DFT results

r2SCAN predicts that neutral antisite Pt on the Y sublattice (Pt_Y) (site 2 of 2) in tetragonal Pt12TaY3 (P4/mmm) (32-atom cell, from the pure elements) has a defect formation enthalpy ΔHf of 4.77 eV.
r²SCAN+D3(BJ) gives hexagonal Al3Rh(11-20) (P6_3/mmc) (10.6 Å film) a surface energy of 1.60 J m⁻².
PET-OMat-S+D3(BJ) (machine-learned potential) gives Zn substituting for Au in LiAuP2 (Cc) (1 in 10) an energy of substitution of 0.49 eV.
HSE06 gives tetragonal SnCuSb2(110) (I-42d) (6.5 Å film) (remark: doubtful: it includes the strain energy of another functional's geometry) a surface energy of 0.53 J m⁻².